| formula | system | method | remark | result |
|---|---|---|---|---|
| the reaction Ru(C6H6)(chd)* → Ru(cyclo[CCHCHCHCHCH])(chd)* + H* on Ru(0001) precovered with 7.5 CO per nm² | 1.59 nm² cell, chd: 1,3-cyclohexadiene | r2SCAN+rVV10//rev-vdW-DF2 | the same calculation in rev-vdW-DF2 missed its lab check on clean surfaces' barriers; any barrier to entering the layer is left out | E<sub>TS</sub> relative to the gas-phase reactant -1.17 eV |
| elementary step Si<sub>2</sub>H<sub>6</sub>_ad → 2 SiH<sub>3</sub>_ad on Mo(321) with a Br precoverage of 6.3 × 10¹⁴ atoms/cm² | 1.11 nm² cell | optB88-vdW//rev-vdW-DF2 | the same calculation in rev-vdW-DF2 missed its lab check on clean surfaces' barriers; the barrier may be far too high, as the path may not begin at the reactant's lowest pose; the layer rearranges into a higher form than its reference, and a lower one may exist; only an estimate, as no saddle converged | E<sub>TS</sub> relative to the gas-phase reactant -0.15 eV |
| the reaction Al(CH3)2Cl* → Al(CH3)2* + Cl* on Al/Ni-terminated NiAl(110) precovered with 2.4 dmap per nm² | 1.64 nm² cell, dmap: 1-dimethylamino-2-propoxide | rev-vdW-DF2 | this method missed its lab check on clean surfaces' barriers; the layer has a lower arrangement that the search missed; any barrier to entering the layer is left out | E<sub>TS</sub> relative to the gas-phase reactant -0.39 eV |
| splitting of surface-bound WF<sub>6</sub> into adsorbed WF<sub>5</sub> and one fluorine adatom on the silicon-terminated (112) face of tetragonal WSi<sub>2</sub> precovered with 18.5 tungsten atoms per square nanometer | 1.24 nm² cell | rev-vdW-DF2 | this method missed its lab check on clean surfaces' barriers; the layer is metastable; only an estimate, as no saddle converged | E<sub>TS</sub> relative to the gas-phase reactant -4.57 eV |
| RhCl(PF3)2* → Rh(PF3)2* + Cl* on Rh(211) already carrying 11.2 × 10¹⁴ B adatoms/cm² | supercell area of 1.78 nm² | RPBE//rev-vdW-DF2 | the surface itself rearranges; only an estimate, as no saddle converged | E<sub>TS</sub> relative to the gas-phase reactant -2.00 eV |
| reaction Si2H6* → 2 SiH3* on Ni/Si-terminated NiSi(010) (axes b < a < c) | - | optB88-vdW//rev-vdW-DF2 | the same calculation in rev-vdW-DF2 missed its lab check | E<sub>TS</sub> relative to the gas-phase reactant -0.98 eV |
| the reaction Co(iPr-dad)2* → Co(CH3CH(CH3)NCHCNCH(CH3)CH3)(iPr-dad)* + H* on Co/Si-terminated CoSi(100) precovered with 2.6 CH3 per nm² | 1.56 nm² cell, iPr-dad: 1,4-diisopropyl-1,4-diazabutadiene | optB88-vdW//rev-vdW-DF2 | the same calculation in rev-vdW-DF2 missed its lab check on clean surfaces' barriers; any barrier to entering the layer is left out | E<sub>TS</sub> relative to the gas-phase reactant -1.27 eV |
| reaction Co(iPr-dad)2* → Co(CH3CH(CH3)NCHCNCH(CH3)CH3)(iPr-dad)* + H* on Si-terminated CoSi2(111) precovered with 6.1 Co per nm² | 1.49 nm² cell, iPr-dad: 1,4-diisopropyl-1,4-diazabutadiene | RPBE//rev-vdW-DF2 | - | E<sub>TS</sub> relative to the gas-phase reactant 0.43 eV |
| RuF5* → RuF4* + F* on RuAl(100), Al-terminated, 4.7 C2H5 nm⁻² precoverage | supercell area of 1.07 nm² | r2SCAN+rVV10//rev-vdW-DF2 | the same calculation in rev-vdW-DF2 missed its lab check on clean surfaces' barriers; the layer rearranges into a higher form than its reference, and a lower one may exist | E<sub>TS</sub> relative to the gas-phase reactant -7.19 eV; transition-state energy relative to that on the clean surface, both referenced to the gas phase 1.30 eV |
| reaction CO* → C* + O* on Al/Co-terminated CoAl(110) precovered with 6.6 O per nm² | 0.91 nm² cell | rev-vdW-DF2 | this method missed its lab check on clean surfaces' barriers; any barrier to entering the layer is left out | E<sub>TS</sub> relative to the gas-phase reactant -0.71 eV |
| the reaction N2H4* → 2 NH2* on Ir(111) precovered with 7.8 Cl per nm² | 1.03 nm² cell | r2SCAN+rVV10//rev-vdW-DF2 | the same calculation in rev-vdW-DF2 missed its lab check on clean surfaces' barriers; the search may have missed a lower arrangement of the layer; any barrier to entering the layer is left out; the saddle is mainly another motion than the bond's breaking | E<sub>TS</sub> relative to the gas-phase reactant -1.24 eV |
| splitting of surface-bound SiH<sub>4</sub> into adsorbed SiH<sub>3</sub> and one hydrogen adatom on the silicon-terminated (112) face of tetragonal MoSi<sub>2</sub> precovered with 8.1 chlorine atoms per square nanometer | 1.24 nm² cell | rev-vdW-DF2 | this method missed its lab check on clean surfaces' barriers; the layer has a lower arrangement that the search missed; the surface itself rearranges; the layer rearranges into a higher form than its reference, and a lower one may exist; may include a further rebuilding of the surface; a lower path, on which other bonds change too, may exist | E<sub>TS</sub> relative to the gas-phase reactant 0.98 eV; transition-state energy relative to that on the clean surface, both referenced to the gas phase 0.75 eV |